According to r²SCAN, the H_i-O_Ni defect pair (O off-center) in NiSi (Pnma) (MnP type structure, 96-site supercell, 2.68 Å apart, sharing no host neighbours, H beside 3 Ni and 1 Si, O beside 3 Si) has a change in relaxation volume upon pair formation of -0.2 Å3, a largest displacement among the host lattice atoms of 0.29 Å, a partial charge on hydrogen from Bader analysis of -0.27 e, a shortest H-Ni interatomic distance of 1.68 Å, a partial charge on oxygen from Bader analysis of -1.73 e and a shortest O-Si interatomic distance of 1.74 Å.